Ca8BiAs3O2 (space group Amm2)
functional: SevenNet-l3i5+D3(BJ) (machine-learned potential)
transverse speed of sound in a polycrystal: 2.658 km/s
elastic Debye temperature: 309.1 K

Ba2Cu2CoO2SeS (space group Cmmm)
functional: PET-OMat-S (machine-learned potential)
remark: doubtful: it relaxed to a cell whose proportions differ from the given one's by over 8%
transverse speed of sound in a polycrystal: 2.446 km/s
elastic Debye temperature: 307.8 K

Mg2CdHg2Te5 (space group C222)
functional: PET-MAD-S 1.6 (machine-learned potential)
transverse speed of sound in a polycrystal: 1.364 km/s
elastic Debye temperature: 140.3 K

La3LuNi4Sn2 (space group Amm2)
functional: PET-OMat-S (machine-learned potential)
transverse speed of sound in a polycrystal: 1.728 km/s
elastic Debye temperature: 207.6 K

CsLaTeS (space group P1)
functional: PET-OMAD-S (machine-learned potential)
transverse speed of sound in a polycrystal: 1.657 km/s
elastic Debye temperature: 165.7 K

Pt6CuNi3Al6 (space group I4mm)
functional: PET-OMat-S (machine-learned potential)
transverse speed of sound in a polycrystal: 2.202 km/s
elastic Debye temperature: 304.3 K

Fe2Co3Pt3Ni4 (space group P-1)
functional: EAM (force field)
transverse speed of sound in a polycrystal: 1.996 km/s
elastic Debye temperature: 295.6 K

NiTi2O5 (space group Cmcm)
functional: DFT (PBEsol)
transverse speed of sound in a polycrystal: 3.898 km/s
elastic Debye temperature: 584.7 K

BaSr2Fe3O9 (space group P-3m1)
functional: PET-OMat-S (machine-learned potential)
transverse speed of sound in a polycrystal: 3.812 km/s
elastic Debye temperature: 544.4 K

Mg2SiGeO6 (space group C2/m)
functional: MACE-MPA-0 (machine-learned potential)
transverse speed of sound in a polycrystal: 4.143 km/s
elastic Debye temperature: 665.2 K

ZrTiPd6 (space group P6_3/mmc)
functional: DFT (PBEsol)
transverse speed of sound in a polycrystal: 2.940 km/s
elastic Debye temperature: 395.9 K

FeRuCo8Cu6 (space group Fmmm)
functional: SevenNet-0 (machine-learned potential)
transverse speed of sound in a polycrystal: 2.168 km/s
elastic Debye temperature: 322.5 K

Ga2AlAsTeS2 (space group Cm)
functional: DFT (PBEsol)
transverse speed of sound in a polycrystal: 2.366 km/s
elastic Debye temperature: 272.4 K

V3CrPt12 (space group Im-3m)
functional: DFT (LDA)
transverse speed of sound in a polycrystal: 2.656 km/s
elastic Debye temperature: 365.2 K

Sc5GeSeS4 (space group C2/m)
functional: PET-OMAD-S (machine-learned potential)
transverse speed of sound in a polycrystal: 3.597 km/s
elastic Debye temperature: 440.1 K

Ca2AlGaO5 (space group P1)
functional: MACE-MPA-0+D3(BJ) (machine-learned potential)
transverse speed of sound in a polycrystal: 4.258 km/s
elastic Debye temperature: 620.2 K

NaAgGa2Se4 (space group I-4)
functional: SOGGA
transverse speed of sound in a polycrystal: 1.473 km/s
elastic Debye temperature: 169.5 K

Ba4Y4SbAs3 (space group Amm2)
functional: MACE-MPA-0 (machine-learned potential)
transverse speed of sound in a polycrystal: 1.791 km/s
elastic Debye temperature: 183.7 K

Ta4Re2MoIr (space group Pmmm)
functional: hybrid DFT (HSE06)
transverse speed of sound in a polycrystal: 2.919 km/s
elastic Debye temperature: 382.7 K

Ir3RuO8 (space group R-3)
functional: MACE-MPA-0 (machine-learned potential)
transverse speed of sound in a polycrystal: 3.284 km/s
elastic Debye temperature: 504.8 K

Nb2Mn3Al (space group P63/mmc)
functional: DFT (r2SCAN)
transverse speed of sound in a polycrystal: 3.173 km/s
elastic Debye temperature: 430.8 K

Cr12Co3Ru (space group Fm-3)
functional: SevenNet-0 (machine-learned potential)
transverse speed of sound in a polycrystal: 2.747 km/s
elastic Debye temperature: 406.5 K

Ir3Rh3Pt2Al8 (space group Fmm2)
functional: PET-OMat-S (machine-learned potential)
transverse speed of sound in a polycrystal: 2.865 km/s
elastic Debye temperature: 396.2 K

V3Mo (space group Immm)
functional: DFT (PBEsol)
transverse speed of sound in a polycrystal: 2.372 km/s
elastic Debye temperature: 335.9 K